| formula | case | method | remark | result |
|---|---|---|---|---|
| germanium dangling bond with two Ge neighbors and one O neighbor, near the interface between Ge(001) and Al2O3 | 0.3 Å into the Ge from interface 2, the lower (001) face of Ge against Al2O3, total charge 0, reaction: Ge-H → bare Ge + H on a nearby anion | r2SCAN | one path at one site in one model; not checked against measurements | energy barrier from the initial state to the transition state 0.46 eV |
| regular C-O bond near the interface of SiO2 on 4H-SiC(1-100) | 0.4 Å into the amorphous SiO2 from interface 1, total charge 0, reaction: C-O + H2O → C-OH + H-O | HISS | one path at one site in one model; may include a change elsewhere in the stack; more than one step, with one saddle converged; the reactants have a lower arrangement; not checked against measurements | energy barrier from the initial state to the transition state 2.26 eV |
| non-defective Si-O bond near the SiO2-on-Si0.5Ge0.5(001) interface (Si0.5Ge0.5 strained to Si) | 0.8 Å into the amorphous SiO2 from interface 1, total charge 0, reaction: Si-O + HF → Si-F + H-O | r2SCAN | one path at one site in one model; an end point may not be fully relaxed; not checked against measurements | energy barrier from the initial state to the transition state 1.70 eV; reverse energy barrier 0.39 eV; energy of the final state relative to the initial state 1.30 eV |
| a Si dangling bond (backed by three Si) near the interface of HfSiO4 on Si(001) | 0.5 Å into the Si from interface 2, the lower (001) face of Si against HfSiO4, total charge 0, reaction: Si-H + HF → Si-F + H2 | r2SCAN+rVV10 | one path at one site in one model; not checked against measurements | energy barrier from the initial state to the transition state 1.44 eV; reverse energy barrier 1.94 eV; energy of the final state relative to the initial state -0.50 eV |